Simulation summary

1. the aqueous cleavage of the Si-Si bond of SiH3-SiH3 (a cluster model of silicon) by NH2O⁻, 3 further explicit waters, etchant at 1 mol/L, associative path: r2SCAN-D4/SMD//B3LYP-D4 (remark: this method missed its lab check; the change with temperature is unreliable) lg(k/s⁻¹) per bond from Eyring theory at 80 °C and c(etchant) = 1 mol/L 4.2
2. a Ge dangling bond (backed by two Ge and one Si) with added OH near the interface of SiO2 on relaxed Si0.25Ge0.75(001), 0.5 Å into the Si0.25Ge0.75 from interface 2: HISS (remark: one site in one model; the site was built around H, so may be tight; a lower structure may be missing; not checked against measurements) dissociation energy into the defect plus a free OH radical (positive if bound), charge 0 conserved 3.75 eV, binding energy (positive if bound) relative to a free OH radical, Fermi level at the VBM of Si$_{0.25}$Ge$_{0.75}$ 3.75 eV, energy released on binding a free OH radical, Fermi level at the middle of the Si$_{0.25}$Ge$_{0.75}$ band gap 3.75 eV, binding energy of OH (positive for bound) referenced to the free OH radical, E$_{F}$ at the conduction-band minimum of Si$_{0.25}$Ge$_{0.75}$ 3.27 eV
3. amorphous-phase ZrSiO$_{4}$, reaction Si-O + H2 → Si-H + H-O of one molecule with one Si-O bond, at one 1.64 Å bond picked as typical, with the attacked Si bonded to 4 O, and the leaving O to 2 Si at an angle of 120° to the bond: r2SCAN+rVV10 (remark: a learned potential made the glass; other bonds change too; the highest of 2 saddles) ZPE correction to the barrier measured from the separated reactants (free gas and empty glass) 0.14 eV
4. HfO2 in Pca21, C on O's site next to Si on Hf's site, charge -1, spin 1/2, on the O site with 4 Hf at a mean 2.18 Å, about C1 symmetry, nucleus: Hf with 6 O at 2.04 to 2.35 Å and 1 C at 2.33 Å, 2.33 Å from the atom with the most spin: PBEsol on HSE06 geometries (remark: this charge is never the stable one; the electron may be partly the host's own) Voronoi spin population of the atom 0.039 electrons
5. amorphous indium gallium zinc oxide with an atomic ratio of In:Ga:Zn = 1:4:1, O atom (bonded to 1 In, 2 Ga and 1 Zn; to 2 Ga and 1 Zn without the defect; 2.54 Å from the defect) at an O vacancy (charge 0; the missing O was bonded to 1 In and 2 Ga; nearest metals Ga at 1.3 Å, In at 1.9 Å, Ga at 2.0 Å, Zn at 3.3 Å and Ga at 3.4 Å): HSE06 on r2SCAN geometries (remark: such values missed their lab check; a learned potential made the glass) electric quadrupole coupling constant C_Q of the O-17 nucleus -3.63 MHz
6. non-crystalline Ga-Zn oxide of metal composition Ga:Zn = 5:1, O atom (bonded to 3 Ga at 1.86 to 1.93 Å) (the higher in coupling of 2 such), defect-free, quenched sample 7: r2SCAN (remark: such values missed their lab check; a learned potential made the glass) electric quadrupole coupling constant C_Q of the O-17 nucleus 4.88 MHz, asymmetry η$_{Q}$ of the quadrupole coupling tensor 0.50
7. near-interface N_O in an a-HfO$_{2}$/a-SiO$_{2}$ stack, 0.7 Å into the amorphous HfO2 from interface 1, at a site bonded to 1 Hf + 1 Si: HISS (remark: one site in one model; shallow levels aren't counted) most stable defect charge state with the Fermi energy at the amorphous HfO$_{2}$ valence-band edge 2 e, stable charge state at the CBM of amorphous HfO$_{2}$ -1 e
8. bare Cu(100) slab, surface Cu atom (bonded to 8 Cu, and to O of the adsorbate; 0.1 Å above the adsorbate-free surface's top heavy atom; one of 3 alike) beside intact adsorbed MoO2Cl2, coverage 0.99 per nm²: r2SCAN ΔSCF on r2SCAN+rVV10 geometries (remark: its lab check passed, but had no case like this; at best metastable, as a reacted form is lower) Cu 2p3/2 core-level binding energy (CLBE, Fermi-level reference, aligned to one measured peak) 932.52 eV, copper 2p3/2 core-electron binding energy shift (ΔCEBE) from the same level in the substrate -0.28 eV, Cu 2p3/2 initial-state shift vs. the substrate line -0.37 eV, final-state relaxation term in BE(Cu 2p3/2) − BE(substrate Cu 2p3/2) 0.09 eV
9. HfZrO$_{4}$ in P2$_{1}$, Pd$_{i}$ defect, an ordered alloy: HSE06 (remark: a lower state may be missing; less sure for a partly filled d or f shell; the host's gap may be too narrow; the guest may have taken a host atom's site; this method missed its lab check) trap level E$_{t}$ − E$_{v}$ (0/2-) 4.48 eV, trap depth E$_{c}$ − E$_{t}$ (0/2-) 1.25 eV
10. SiO$_{2}$/Si(001) stack, O atom (bonded to 2 Si at 1.61 to 1.66 Å with an angle of 135°; 3.6 Å from the defect's centre; 0.5 Å into the Si from the interface) at a Si dangling bond (backed by three Si, a model of the Pb1 centre) with Sb in place of the Si (charge 0; 0.3 Å into the Si from the interface) in a stack: HSE06 ΔSCF (remark: atoms' shifts narrowly missed their lab check; one small model of the interface; includes this model's interface dipole) O 1s binding energy shift relative to the average inside the defect-free amorphous SiO$_{2}$ -1.49 eV
11. monoclinic ZrO2 in P21/c, Nb on Zr's site next to interstitial F, charge -1, spin 1/2, about C1 symmetry, nucleus: O with 3 Zr at 2.16 to 2.24 Å and 1 Nb at 2.24 Å, 2.24 Å from the atom with the most spin: PBEsol on HSE06 geometries isotropic hyperfine parameter a for ¹⁷O -2.09 MHz, ¹⁷O dipolar hyperfine coupling T (A∥ = a$_{iso}$ + 2T) -3.18 MHz, ¹⁷O nuclear quadrupole coupling e²Qq/h 0.42 MHz, Voronoi spin population of the atom 0.027 electrons
12. non-crystalline In-Zn oxide of metal composition In:Zn = 1:3, O atom (bonded to 2 In and 2 Zn; 3.87 Å from the defect) at an O vacancy (charge 0; the missing O was bonded to 1 In and 3 Zn; nearest metals Zn at 1.8 Å, Zn at 1.9 Å, In at 2.2 Å, Zn at 2.8 Å and Zn at 3.4 Å): r2SCAN (remark: such values missed their lab check; a learned potential made the glass) electric quadrupole coupling constant C_Q of the O-17 nucleus 1.41 MHz, asymmetry η$_{Q}$ of the quadrupole coupling tensor 0.19
13. lone sodium adatom on monolayer WS$_{2}$: transition-state theory on HSE06//r2SCAN+rVV10 with r2SCAN+rVV10's prefactor (remark: the same calculation in r2SCAN+rVV10 missed its lab check on barriers; only a scale, as the barrier is under 3 kT) adatom hop rate per path along the easy diffusion direction at 25 °C 1.5e+11 s⁻¹, adatom hop rate per path along the easy diffusion direction at 100 °C 2.6e+11 s⁻¹, adatom hop rate per path along the easy diffusion direction at 250 °C 4.9e+11 s⁻¹, adatom hop rate per path along the easy diffusion direction at 400 °C 7.1e+11 s⁻¹
14. non-centrosymmetric orthorhombic Pca21 Hf$_{0.5}$Zr$_{0.5}$O$_{2}$ with S on 1.56% of the anion positions, stress-free, one quasi-random Hf16Zr16O63S cell, uniform polarization reversal with the polar and spacer layers swapping roles: PBEsol (remark: not checked against measurements) energy of the switched state referenced to the as-built state, dopants staying on the same sites 22.2 meV per formula unit, c-axis spontaneous polarization, half the polarization change on switching 53.8 μC/cm2
15. bare θ-TaN(0001), ending in Ta, ordered monolayer of the phosphonic acid C10H6F17O3P (R-PO(OH)2 → RPO3H* + ½ H2, R = 1H,1H,2H,2H-perfluorodecyl), 3.84 molecules per nm², 2 per cell: rev-vdW-DF2 (remark: not checked against measurements) work function of the surface without the monolayer 5.29 eV
16. bare Pt(111) slab, O atom (in CO; bonded to C) of the adsorbed product of the step CCTBA → CO* + C11H10Co2O5* (CCTBA dissociates at its Co-C bond), coverage 0.94 per nm²: PBEsol ΔSCF on r2SCAN+rVV10 geometries (remark: not checked against measurements; the program warned about the relaxation's electronic state; the product may have lower forms) ΔE$_{B}$(O 1s) + Φ(adsorbate-free surface), relative to gaseous Co2(CO)6(HC≡CtBu), O bonded to C -3.23 eV